First-principles data

| Crystal | Symmetry | Theory | Volume [Å³ per atom] |
|---|---|---|---|
| rhombohedral Sc4NiPt2Au | R-3m | PET-OMat-S (machine-learned potential) | 18.0 |